| formula | space group | case | theory | remark | result |
|---|---|---|---|---|---|
| triclinic ZrSnS2Se2 | P-1 | Bi dopant on a Sn site (BiSn), 1 of 4 replaced | MACE-MPA-0+D3(BJ) (machine-learned potential) | - | substitution energy 0.55 eV |
| Pb2ZrTiO6 | Cm | Sb substituting for Zr, 1 in 4 | r2SCAN+SOC | doubtful: it includes the strain energy of another functional's geometry | substitution energy 7.84 eV |
| monoclinic Pd5Au2Zn2(010) surface | C2/m | slab thickness = 6.0 Å | HSE06 | - | calculated band-gap energy 0.00 eV |
| hexagonal SnW2MoS8 | P-6m2 | As dopant on a S site (AsS) (site 2 of 4), 1 of 24 replaced | rev-vdW-DF2 | - | calculated occupied-unoccupied gap 0.000 eV |
| triclinic distrontium divanadate | P-1 | neutral native Sr interstitial (Sr_i), 44-atom supercell | PBEsol | - | net spin magnetization integrated over the cell 2 μB; maximum local spin moment 0.536 μB |
| cubic Sc2Rh6B(111) surface | Fm-3m | slab thickness = 18.3 Å | r²SCAN | - | WF 4.53 eV |
| YMn2PN | Cmcm | La substituting for Y, 1 in 6 | HSE06 | - | DOS near EF (about ±0.4 eV) 0.331 states/eV per atom; spin polarization near EF 1.97 %; net spin magnetization integrated over the cell 35.33 μB; maximum local spin moment 2.693 μB |
| tetragonal CuGa2Te4 | I-42m | neutral Ga on the Te site (GaTe), 35-atom supercell | PBEsol | - | DOS near EF (about ±0.4 eV) 0.361 states/eV per atom |
| Ga7P4As2Sb | R3m | Si substituting for Ga (site 3 of 7), 1 in 21 | HSE06 | - | calculated maximum bandgap in the neighbourhood of the Fermi energy 0.446 eV; calculated occupied-unoccupied gap 0.000 eV |
| Sc2TeSe | P-6m2 | (11-20) surface, 5.8 Å film | HISS | - | calculated band-gap energy 0.00 eV |
| monoclinic Cs3Bi3S3Te2Se | Cm | - | PBEsol | - | average volume per atom 33.4 Å^3/atom |
| monoclinic Sr2N2Cl(010) surface | C2/c | slab thickness = 8.1 Å | PBEsol | - | calculated direct band gap 0.246 eV |